Relaxed structures from a DFT study of these cases:
- an N vacancy with added 2 H near the interface of SiO2 on the polar faces of GaN
- an N vacancy near the interface of SiO2 on the polar faces of GaN

They can include metastable forms and reference structures, such as a clean host or a free molecule. Learned potentials proposed many of the starting structures, and made any amorphous part.

A periodic cell (Ga79H8N74O73Si33, charge +1), relaxed in r2SCAN:
267
Lattice="11.4786 0 0 -0.4415 11.4701 0 0.483 -0.349 25.1699" pbc="T T T"
N 8.431 7.243 0.518
N 2.267 8.888 0.451
N 4.565 11.15 0.608
N 9.348 4.222 0.714
N 3.191 5.773 0.728
N 0.085 6.518 0.728
N 5.382 8.049 0.698
N 6.218 4.921 0.759
N 10.679 9.602 0.838
N 7.694 10.386 0.838
N 1.853 0.496 0.865
N 10.283 1.227 0.919
N 7.165 1.964 0.905
N 0.978 3.51 0.863
N 4.076 2.766 0.981
Ga 4.041 9.387 1.224
Ga 3.688 0.923 1.35
Ga 7.983 5.473 1.278
Ga 1.847 7.1 1.275
Ga 10.222 7.775 1.263
Ga 7.169 8.585 1.334
Ga 0.995 10.128 1.339
Ga 6.73 0.149 1.383
Ga 8.945 2.47 1.446
Ga 11.089 4.778 1.375
Ga 4.964 6.241 1.383
Ga 0.532 1.746 1.513
Ga 5.849 3.225 1.536
Ga 2.728 4.04 1.454
Ga 9.422 10.927 1.5
N 4.055 9.359 3.228
N 6.719 0.163 3.349
N 3.646 0.935 3.338
N 11.112 4.768 3.334
N 8.025 5.538 3.273
N 4.948 6.297 3.328
N 1.861 7.088 3.258
N 10.216 7.818 3.255
N 7.157 8.577 3.29
N 0.988 10.112 3.3
N 0.55 1.726 3.434
N 8.919 2.481 3.401
N 2.73 4.025 3.389
N 9.385 10.889 3.426
N 5.836 3.233 3.452
Ga 0.085 6.567 3.913
Ga 8.475 7.303 3.947
Ga 5.377 8.092 3.923
Ga 2.313 8.851 3.941
Ga 1.879 0.424 3.969
Ga 10.256 1.215 4.03
Ga 7.159 1.942 4.015
Ga 4.048 2.724 4.005
Ga 0.962 3.522 4.016
Ga 9.344 4.282 3.975
Ga 6.279 5.04 3.988
Ga 3.175 5.82 3.965
Ga 10.706 9.581 3.956
Ga 7.602 10.359 3.97
Ga 4.51 11.122 3.958
N 1.861 0.434 5.926
N 9.343 4.286 5.933
N 6.265 5.045 5.944
N 3.182 5.818 5.92
N 0.09 6.569 5.886
N 8.472 7.318 5.922
N 5.387 8.092 5.903
N 2.314 8.856 5.907
N 10.712 9.598 5.913
N 7.602 10.369 5.93
N 4.511 11.131 5.931
N 10.257 1.212 5.98
N 7.146 1.959 5.958
N 4.044 2.742 5.961
N 0.958 3.518 5.955
Ga 3.62 0.94 6.549
Ga 8.912 2.494 6.55
Ga 9.384 10.869 6.542
Ga 6.722 0.172 6.565
Ga 0.561 1.724 6.576
Ga 5.825 3.254 6.557
Ga 2.718 4.044 6.563
Ga 11.114 4.798 6.561
Ga 8.02 5.54 6.587
Ga 4.94 6.317 6.574
Ga 1.846 7.078 6.554
Ga 10.247 7.83 6.553
Ga 7.147 8.595 6.553
Ga 4.07 9.351 6.571
Ga 0.989 10.125 6.56
N 6.734 0.179 8.532
N 3.621 0.951 8.505
N 8.898 2.494 8.489
N 5.816 3.26 8.516
N 2.696 4.065 8.508
N 11.102 4.798 8.51
N 1.839 7.079 8.501
N 10.226 7.843 8.517
N 7.15 8.607 8.536
N 1.003 10.139 8.523
N 9.402 10.87 8.492
N 0.58 1.732 8.551
N 8 5.531 8.571
N 4.942 6.318 8.553
N 4.085 9.352 8.555
Ga 10.244 1.217 9.036
Ga 7.143 1.984 9.136
Ga 4.014 2.774 9.065
Ga 8.472 7.324 9.093
Ga 7.652 10.389 9.141
Ga 4.512 11.17 9.111
Ga 1.887 0.431 9.191
Ga 0.944 3.557 9.182
Ga 9.365 4.253 9.152
Ga 6.217 5.021 9.213
Ga 3.16 5.827 9.2
Ga 0.074 6.579 9.19
Ga 5.41 8.074 9.195
Ga 2.287 8.835 9.154
Ga 10.732 9.603 9.194
N 10.239 1.254 10.943
N 3.964 2.813 10.957
O 8.23 7.248 11.035
N 7.117 1.974 11.105
N 9.329 4.243 11.098
N 3.175 5.832 11.133
N 0.066 6.608 11.08
N 2.326 8.836 11.108
N 10.819 9.638 11.119
N 7.729 10.395 11.112
N 4.506 11.193 11.093
N 0.879 3.559 11.186
N 1.929 0.476 11.285
N 6.167 4.984 11.263
N 5.428 8.103 11.26
Ga 0.496 1.722 11.514
Ga 4.062 9.399 11.494
Ga 7.967 5.441 11.629
Ga 6.761 0.18 11.691
Ga 3.73 1.093 11.723
Ga 8.912 2.439 11.713
Ga 5.696 3.135 11.708
Ga 9.551 10.941 11.668
Ga 2.687 4.058 11.799
Ga 1.81 7.051 11.839
Ga 7.192 8.684 11.768
Ga 11.054 4.92 11.881
Ga 1.054 10.11 11.899
Ga 4.86 6.303 11.958
Ga 10.383 7.915 12.18
O 4.923 2.006 13.191
O 10.757 0.045 13.281
H 2.72 3.944 13.322
H 1.673 6.908 13.364
O 6.089 11.042 13.374
O 8.878 1.918 13.466
O 8.382 5.42 13.473
O 1.475 9.733 13.633
O 7.468 8.9 13.744
O 4.92 6.322 13.801
H 8.37 8.583 13.969
Si 10.028 5.397 14.085
H 7.726 5.606 14.186
Si 9.762 0.841 14.287
Si 6.97 10.384 14.514
Si 5.003 2.38 14.79
O 6.173 3.543 14.848
O 3.288 8.081 14.838
Si 2.382 9.435 14.912
O 8.318 11.16 14.912
O 10.07 4.08 15.022
O 3.458 10.662 15
Si 4.007 6.651 15.107
O 9.901 6.614 15.2
O 3.574 2.918 15.306
O 2.867 5.486 15.311
O 10.637 1.562 15.446
O 5.456 1.14 15.722
O 1.011 3.481 15.656
O 5.976 10.132 15.751
Si 10.944 3.076 15.946
Si 2.532 4.01 15.904
O 7.562 5.672 15.867
Si 4.643 11.052 16.027
Si 6.883 4.168 16.17
O 1.54 9.363 16.275
Si 8.774 6.73 16.36
O 4.894 6.738 16.507
O 8.386 8.315 16.518
O 7.963 3.13 16.735
O 10.545 9.823 16.885
O 5.718 4.388 17.259
O 10.427 3.195 17.494
O 2.688 4.079 17.485
Si 0.549 9.525 17.514
Si 9.068 9.489 17.461
O 4.154 10.798 17.532
O 8.076 10.757 17.654
Si 5.365 5.878 17.825
O 9.26 6.251 17.812
Si 8.899 3.038 18.072
O 0.541 8.147 18.383
O 1.029 10.765 18.459
O 6.742 6.34 18.6
O 8.655 1.633 18.803
Si 2.816 4.829 18.894
O 4.162 5.752 18.886
Si 8.028 0.15 18.965
Si 8.25 5.834 19.033
O 9.356 8.997 18.977
Si 4.879 -0.214 19.067
O 6.44 0.186 19.107
O 8.424 4.217 19.093
O 1.54 5.781 19.155
O 4.042 1.143 19.343
Si 1.052 7.244 19.636
O 2.924 3.622 19.936
Si 1.219 -0.191 19.99
O 4.041 10.011 20.044
O 1.646 1.352 20.242
Si 3.118 2.071 20.309
O 2.33 7.981 20.29
Si 9.463 9.963 20.297
O 8.15 10.899 20.305
O 10.698 11.003 20.3
O 8.707 6.508 20.413
O 11.313 7.006 20.698
Si 2.877 9.345 20.974
O 1.656 10.405 21.021
Si 9.837 7.264 21.307
O 9.58 8.858 21.447
O 3.89 2.196 21.716
O 5.328 0.061 22.332
O 3.232 8.959 22.513
Si 4.803 1.489 22.83
O 9.647 6.715 22.838
O 5.735 8.981 23.409
O 4.896 4.493 23.515
O 1.091 7.671 23.519
O 9.748 2.249 23.63
O 6.017 2.257 23.589
O 8.336 4.428 23.641
O 11.051 4.594 23.557
O 2.306 5.072 23.565
O 1.103 1.226 23.741
O 6.961 6.592 23.663
O 7.769 -0.224 23.799
O 4.261 6.934 23.81
Si 2.251 8.73 23.806
O 8.344 8.661 23.798
Ga 5.582 10.72 23.779
O 9.898 10.686 23.819
Ga 0.738 5.918 23.939
Si 8.516 7.075 23.944
O 1.596 10.227 23.88
O 3.687 1.029 23.982
Ga 6.578 4.025 23.979
Ga 10.837 0.924 24.114
Si 9.766 3.788 24.058
Si 3.755 5.409 24.099
Si 5.719 7.583 24.096
Si 8.432 10.194 24.234
Si 2.28 0.301 24.275
H 7.621 1.588 25.048
H 1.472 3.109 25.009
H 11.111 9.375 24.991
H 4.639 2.45 25.135

A periodic cell (Ga79H8N74O73Si33, charge +5), relaxed in r2SCAN:
267
Lattice="11.4786 0 0 -0.4415 11.4701 0 0.483 -0.349 25.1699" pbc="T T T"
N 2.299 8.806 0.443
N 8.434 7.204 0.499
N 4.566 11.119 0.606
N 9.367 4.185 0.71
N 3.201 5.721 0.732
N 0.1 6.471 0.739
N 5.387 8.01 0.684
N 1.876 0.448 0.814
N 0.993 3.461 0.846
N 6.234 4.888 0.759
N 10.699 9.558 0.806
N 7.699 10.345 0.839
N 10.296 1.18 0.89
N 7.18 1.926 0.893
N 4.094 2.722 0.987
Ga 10.235 7.732 1.231
Ga 4.048 9.346 1.201
Ga 3.696 0.883 1.341
Ga 8 5.434 1.256
Ga 1.865 7.052 1.269
Ga 7.172 8.542 1.308
Ga 1.03 10.07 1.27
Ga 6.735 0.115 1.36
Ga 8.961 2.427 1.411
Ga 2.742 3.989 1.441
Ga 11.107 4.729 1.361
Ga 4.975 6.202 1.365
Ga 0.551 1.688 1.464
Ga 5.865 3.186 1.515
Ga 9.44 10.881 1.464
N 4.069 9.316 3.226
N 6.73 0.123 3.34
N 3.658 0.891 3.334
N 11.129 4.72 3.338
N 8.043 5.498 3.277
N 4.96 6.255 3.323
N 1.874 7.039 3.269
N 10.232 7.774 3.256
N 7.168 8.532 3.287
N 1.004 10.065 3.266
N 0.566 1.677 3.407
N 8.932 2.438 3.386
N 5.851 3.192 3.445
N 2.744 3.977 3.389
N 9.402 10.842 3.409
Ga 1.892 0.373 3.924
Ga 9.358 4.234 3.941
Ga 3.191 5.771 3.94
Ga 0.101 6.518 3.885
Ga 8.489 7.263 3.915
Ga 5.385 8.049 3.895
Ga 2.326 8.81 3.906
Ga 10.728 9.542 3.912
Ga 7.614 10.321 3.926
Ga 4.523 11.078 3.931
Ga 10.271 1.172 3.982
Ga 7.172 1.9 3.984
Ga 4.066 2.678 3.979
Ga 0.98 3.468 3.985
Ga 6.291 4.997 3.954
N 1.881 0.38 5.903
N 9.359 4.24 5.935
N 6.279 5.003 5.937
N 3.201 5.769 5.917
N 0.106 6.513 5.916
N 5.394 8.046 5.906
N 2.324 8.809 5.903
N 10.728 9.557 5.915
N 7.612 10.332 5.914
N 4.523 11.086 5.927
N 10.266 1.169 5.961
N 7.156 1.918 5.95
N 4.063 2.695 5.957
N 0.976 3.463 5.952
N 8.491 7.28 5.95
Ga 6.728 0.133 6.527
Ga 3.634 0.896 6.518
Ga 0.578 1.659 6.516
Ga 8.919 2.445 6.507
Ga 5.839 3.213 6.526
Ga 2.743 3.993 6.526
Ga 11.129 4.726 6.521
Ga 8.028 5.487 6.53
Ga 4.956 6.266 6.545
Ga 1.881 7.031 6.513
Ga 10.274 7.792 6.493
Ga 7.147 8.569 6.495
Ga 4.077 9.312 6.539
Ga 1.013 10.084 6.522
Ga 9.387 10.834 6.484
N 6.742 0.139 8.524
N 3.635 0.91 8.5
N 0.594 1.646 8.507
N 8.897 2.46 8.478
N 5.841 3.236 8.516
N 2.722 4.016 8.496
N 1.879 7.026 8.502
N 7.155 8.581 8.531
N 1.023 10.095 8.529
N 9.398 10.841 8.473
N 11.117 4.704 8.551
N 8.014 5.497 8.591
N 4.962 6.262 8.561
N 10.263 7.805 8.601
N 4.079 9.31 8.56
Ga 8.461 7.294 8.925
Ga 10.257 1.194 8.979
Ga 4.047 2.727 9.038
Ga 7.141 1.942 9.106
Ga 1.005 3.42 9.1
Ga 9.336 4.201 9.105
Ga 0.143 6.486 9.05
Ga 5.407 8.031 9.136
Ga 2.295 8.788 9.147
Ga 10.747 9.636 9.092
Ga 7.651 10.367 9.109
Ga 4.521 11.131 9.085
Ga 1.912 0.391 9.18
Ga 6.239 4.982 9.209
Ga 3.191 5.762 9.192
N 10.228 1.23 10.883
N 4.003 2.774 10.939
N 7.115 1.949 11.088
N 0.078 6.47 11.075
N 2.309 8.764 11.139
N 7.738 10.375 11.122
N 4.514 11.142 11.09
N 0.946 3.384 11.157
N 9.319 4.211 11.189
N 3.185 5.773 11.153
O 8.452 7.33 11.189
N 5.441 8.055 11.19
N 10.79 9.595 11.168
N 1.936 0.392 11.286
Ga 10.317 7.816 11.306
Ga 11.122 4.678 11.43
N 6.252 4.989 11.36
Ga 4.063 9.352 11.438
Ga 0.463 1.558 11.64
Ga 9.524 10.962 11.635
Ga 6.743 0.171 11.686
Ga 3.737 1.048 11.717
Ga 8.89 2.361 11.696
Ga 5.715 3.101 11.727
Ga 7.12 8.714 11.741
Ga 2.734 3.974 11.797
Ga 8.039 5.46 11.77
Ga 4.881 6.29 11.944
Ga 1.866 6.992 11.899
Ga 1.099 10.061 11.968
O 10.934 0.24 13.16
O 4.88 1.913 13.164
H 2.71 3.838 13.314
O 8.854 1.851 13.447
H 1.564 6.855 13.393
O 6.202 11.088 13.392
O 8.88 6.158 13.525
H 8.503 7.044 13.699
O 1.43 9.757 13.727
O 4.968 6.635 13.757
O 7.273 8.721 13.768
H 6.567 8.126 14.113
Si 9.837 0.847 14.234
Si 7.058 10.355 14.493
O 8.529 10.984 14.733
Si 4.969 2.289 14.764
O 6.133 3.452 14.778
O 10.157 4.182 14.783
O 3.064 8.002 14.96
Si 2.391 9.472 14.978
O 3.616 10.542 14.969
Si 9.328 5.515 15.064
Si 4.006 6.694 15.085
O 3.026 5.395 15.181
O 3.544 2.805 15.317
O 10.622 1.638 15.398
O 1.012 3.53 15.583
O 5.506 1.091 15.688
O 7.886 5.27 15.726
O 10.264 6.662 15.726
Si 10.941 3.162 15.848
O 6.127 10.126 15.773
Si 2.562 3.984 15.851
Si 4.751 11.011 16.034
Si 6.897 4 16.107
O 4.968 6.843 16.401
O 1.617 9.637 16.394
O 7.842 2.884 16.773
O 9.032 8.667 16.767
O 10.673 10.553 16.868
O 5.77 4.49 17.137
Si 10.08 7.486 17.13
O 10.318 3.384 17.341
O 2.648 4.156 17.424
Si 0.527 9.887 17.509
O 4.267 10.821 17.536
Si 9.268 10.079 17.56
Si 5.414 5.974 17.716
O 8.045 11.084 17.723
O 0.075 8.106 17.886
Si 8.843 3.115 18.053
O 9.488 6.461 18.16
O 6.775 6.502 18.445
O 4.169 5.863 18.738
Si 2.825 4.941 18.811
O 0.967 10.76 18.761
O 8.333 4.376 18.929
O 8.727 1.827 18.998
O 1.519 5.93 19.002
Si 8.201 5.984 19.042
O 9.733 9.598 19.031
Si 4.878 -0.12 19.074
Si 8.007 0.38 19.125
O 6.42 0.359 19.218
O 3.982 1.219 19.256
Si 0.846 7.316 19.447
O 2.961 3.771 19.886
O 1.953 8.382 19.851
O 4.006 10.067 19.981
Si 1.237 -0.001 20.261
O 1.679 1.544 20.307
Si 3.177 2.212 20.282
O 8.157 11.09 20.424
O 8.486 6.628 20.486
O 11.11 7.117 20.475
Si 9.532 10.26 20.513
O 11.193 -0.187 20.759
Si 2.797 9.419 20.857
O 1.779 10.626 21.2
Si 9.698 7.362 21.291
O 9.495 8.958 21.439
O 4.04 2.302 21.629
O 3.133 8.651 22.229
O 5.277 0.067 22.342
Si 4.832 1.538 22.806
O 9.636 6.76 22.799
O 5.583 8.966 23.413
O 4.914 4.486 23.514
O 11.045 4.597 23.532
O 1.092 7.639 23.529
O 9.762 2.228 23.626
O 6.076 2.256 23.568
O 2.303 5.01 23.57
O 6.914 6.556 23.633
O 1.095 1.047 23.657
O 8.366 4.466 23.658
Si 2.366 8.595 23.709
O 7.746 -0.27 23.796
O 4.2 6.916 23.821
O 8.246 8.61 23.803
O 1.947 10.168 23.818
O 9.865 10.624 23.792
Ga 5.553 10.716 23.773
O 3.66 1.168 23.931
Ga 0.751 5.883 23.946
Si 8.481 7.018 23.925
Si 9.784 3.77 24.048
Ga 6.601 4.025 23.965
Ga 10.83 0.865 24.074
Si 3.748 5.362 24.102
Si 5.682 7.559 24.08
Si 2.355 0.258 24.213
Si 8.402 10.142 24.23
H 7.625 1.556 25.035
H 1.5 3.088 24.99
H 11.116 9.31 24.956
H 4.635 2.402 25.14

A periodic cell (Ga79H8N74O73Si33, charge +5), relaxed in r2SCAN:
267
Lattice="11.4786 0 0 -0.4415 11.4701 0 0.483 -0.349 25.1699" pbc="T T T"
N 2.277 8.831 0.434
N 8.439 7.187 0.494
N 4.564 11.099 0.573
N 9.357 4.172 0.698
N 6.227 4.875 0.749
N 3.2 5.724 0.702
N 0.098 6.47 0.713
N 5.388 8.001 0.666
N 1.861 0.452 0.83
N 0.987 3.458 0.829
N 10.682 9.545 0.822
N 7.695 10.332 0.827
N 10.289 1.179 0.892
N 7.169 1.914 0.881
N 4.079 2.717 0.958
Ga 7.99 5.419 1.232
Ga 1.864 7.049 1.232
Ga 10.227 7.718 1.21
Ga 4.048 9.337 1.177
Ga 6.727 0.1 1.33
Ga 3.693 0.873 1.298
Ga 11.1 4.721 1.322
Ga 4.969 6.195 1.341
Ga 7.17 8.532 1.281
Ga 1.005 10.083 1.277
Ga 8.946 2.415 1.399
Ga 2.735 3.99 1.411
Ga 0.541 1.694 1.464
Ga 5.851 3.17 1.494
Ga 9.425 10.882 1.45
N 1.872 7.027 3.239
N 4.055 9.301 3.203
N 6.713 0.105 3.315
N 3.65 0.874 3.306
N 11.118 4.699 3.306
N 8.026 5.476 3.266
N 4.948 6.241 3.301
N 10.221 7.756 3.27
N 7.153 8.518 3.273
N 0.997 10.053 3.265
N 0.554 1.664 3.403
N 8.914 2.419 3.373
N 5.833 3.172 3.424
N 2.733 3.965 3.362
N 9.384 10.832 3.397
Ga 0.111 6.484 3.827
Ga 1.888 0.365 3.909
Ga 9.35 4.212 3.913
Ga 6.265 4.973 3.929
Ga 3.182 5.752 3.92
Ga 8.457 7.241 3.865
Ga 5.364 8.032 3.872
Ga 2.318 8.794 3.892
Ga 10.719 9.549 3.872
Ga 7.596 10.311 3.903
Ga 4.508 11.062 3.911
Ga 10.258 1.16 3.968
Ga 7.151 1.879 3.962
Ga 4.047 2.658 3.955
Ga 0.973 3.453 3.965
N 1.866 0.357 5.885
N 10.251 1.14 5.941
N 7.129 1.89 5.926
N 4.035 2.668 5.934
N 0.961 3.439 5.926
N 9.346 4.206 5.902
N 6.244 4.973 5.909
N 3.182 5.743 5.897
N 0.105 6.474 5.883
N 5.366 8.022 5.883
N 2.306 8.784 5.887
N 10.714 9.55 5.896
N 7.588 10.317 5.888
N 4.503 11.059 5.909
N 8.46 7.253 5.994
Ga 10.272 7.765 6.234
Ga 6.701 0.111 6.522
Ga 3.617 0.869 6.508
Ga 0.563 1.636 6.5
Ga 8.895 2.408 6.478
Ga 5.807 3.179 6.505
Ga 2.722 3.968 6.516
Ga 11.113 4.688 6.504
Ga 7.994 5.416 6.49
Ga 4.932 6.244 6.535
Ga 1.874 7.008 6.505
Ga 7.095 8.576 6.473
Ga 4.056 9.291 6.537
Ga 1.008 10.066 6.514
Ga 9.357 10.814 6.474
N 8.867 2.418 8.436
N 9.363 10.808 8.447
N 6.717 0.102 8.52
N 3.617 0.874 8.485
N 0.571 1.616 8.482
N 5.805 3.198 8.487
N 2.692 3.986 8.484
N 11.096 4.671 8.504
N 7.98 5.451 8.535
N 4.937 6.241 8.546
N 1.854 6.997 8.479
N 7.126 8.562 8.511
N 1.011 10.072 8.503
N 4.063 9.277 8.555
Ga 8.451 7.256 8.657
Ga 10.232 1.162 8.95
Ga 4.013 2.691 9.029
N 10.219 7.781 8.954
Ga 7.112 1.912 9.085
Ga 0.974 3.384 9.104
Ga 9.316 4.161 9.053
Ga 0.148 6.418 9.07
Ga 2.273 8.757 9.14
Ga 10.741 9.674 9.108
Ga 7.629 10.337 9.131
Ga 4.497 11.096 9.097
Ga 1.893 0.371 9.18
Ga 6.202 4.942 9.179
Ga 3.167 5.732 9.188
Ga 5.392 8.001 9.155
N 10.208 1.161 10.842
N 3.935 2.718 10.926
Ga 10.322 7.821 11.049
N 7.077 1.928 11.068
N 9.303 4.112 11.054
N 3.155 5.742 11.141
N 0.077 6.41 11.089
N 2.278 8.721 11.115
N 7.702 10.366 11.142
N 4.486 11.101 11.117
N 1.909 0.368 11.25
N 0.895 3.345 11.151
N 5.431 8.03 11.212
N 10.808 9.624 11.168
N 6.153 4.9 11.274
Ga 11.069 4.646 11.441
Ga 4.022 9.303 11.454
Ga 8.885 2.282 11.629
O 8.508 7.464 11.634
Ga 6.712 0.156 11.687
Ga 3.684 1.004 11.731
Ga 0.425 1.515 11.664
Ga 5.63 3.028 11.712
Ga 9.518 10.926 11.652
Ga 2.683 3.944 11.793
Ga 7.906 5.065 11.817
Ga 4.853 6.246 11.934
Ga 1.827 6.953 11.907
Ga 7.066 8.747 11.863
Ga 1.092 10.043 11.952
H 8.648 7.018 12.548
O 10.986 0.353 13.142
O 4.808 1.938 13.194
H 2.655 3.847 13.314
O 8.639 5.76 13.321
O 8.963 2.025 13.429
H 1.566 6.874 13.41
O 6.703 -0.121 13.457
O 4.994 6.472 13.74
O 1.566 9.856 13.688
O 7.216 8.941 13.824
Si 9.898 0.979 14.229
H 6.699 8.273 14.312
Si 7.086 10.552 14.538
O 8.589 11.128 14.713
Si 4.908 2.334 14.796
O 6.106 3.458 14.823
Si 9.102 5.438 14.827
O 3.214 8.062 14.799
O 10.157 4.256 14.903
Si 4.04 6.695 15.048
Si 2.488 9.506 14.956
O 3.704 10.583 15.016
O 2.979 5.476 15.225
O 3.497 2.894 15.328
O 9.784 6.872 15.307
O 10.669 1.717 15.428
O 1.003 3.63 15.691
O 7.795 5.268 15.745
O 5.423 1.19 15.792
Si 10.945 3.236 15.938
Si 2.552 4.072 15.927
O 6.215 10.334 15.858
Si 4.77 11.093 16.123
Si 6.848 3.986 16.17
O 5.002 6.862 16.369
O 1.71 9.577 16.355
O 8.706 8.938 16.634
Si 9.346 7.513 16.678
O 7.833 2.915 16.857
O 10.815 10.334 16.97
O 5.753 4.514 17.211
O 10.326 3.389 17.432
O 2.707 4.239 17.491
Si 0.743 9.756 17.614
Si 9.351 10.139 17.613
O 4.308 10.834 17.621
Si 5.426 6.031 17.718
O 8.755 -0.137 17.788
O 9.395 6.628 17.942
Si 8.846 3.188 18.125
O 0.518 8.257 18.254
O 6.797 6.609 18.404
O 1.235 10.839 18.701
O 4.23 5.961 18.78
O 8.387 4.519 18.924
Si 2.908 5.005 18.893
Si 8.221 6.109 19.014
O 9.589 9.447 19.041
Si 4.991 -0.115 19.156
O 6.552 0.314 19.228
Si 8.132 0.474 19.209
O 8.69 1.993 19.176
O 1.638 5.965 19.18
O 4.141 1.248 19.36
Si 1.034 7.41 19.588
O 3.14 3.807 19.924
O 4.145 10.087 20.091
Si 1.39 0.029 20.18
O 2.192 8.301 20.249
O 1.758 1.599 20.253
Si 3.263 2.245 20.315
O 8.605 6.764 20.412
Si 9.619 10.231 20.486
O 8.299 11.157 20.484
O 11.325 -0.246 20.567
O 11.245 7.119 20.572
Si 2.944 9.512 21.03
O 1.903 10.741 21.23
Si 9.828 7.402 21.3
O 9.644 8.998 21.5
O 4.012 2.308 21.732
O 5.368 0.078 22.299
O 3.271 8.946 22.516
Si 4.843 1.495 22.833
O 9.666 6.731 22.78
O 5.75 8.941 23.373
O 4.927 4.468 23.49
O 11.059 4.565 23.541
O 2.321 5.003 23.545
O 1.123 7.613 23.478
O 6.051 2.227 23.642
O 9.735 2.215 23.615
O 8.365 4.447 23.641
O 6.959 6.542 23.629
O 1.101 1.172 23.706
Ga 5.586 10.68 23.73
O 7.773 -0.269 23.796
O 4.253 6.9 23.787
O 8.337 8.603 23.799
Si 2.273 8.676 23.785
O 9.897 10.638 23.812
O 3.69 0.988 23.934
Ga 0.764 5.868 23.901
Si 8.52 7.009 23.903
O 1.586 10.158 23.895
Si 9.78 3.755 24.033
Ga 6.604 4.008 23.956
Ga 10.833 0.885 24.073
Si 3.768 5.364 24.064
Si 5.72 7.541 24.052
Si 2.287 0.25 24.226
Si 8.43 10.14 24.215
H 7.614 1.545 25.023
H 1.486 3.056 24.974
H 11.111 9.316 24.973
H 4.654 2.408 25.113
